DFT results

According to rev-vdW-DF2, the B<sub>i</sub><sup>0</sup> defect in Hf<sub>5</sub>TiN<sub>6</sub> [R32] (48-atom supercell) has a density of states within about 0.4 eV of the Fermi level of 0.281 states/eV per atom.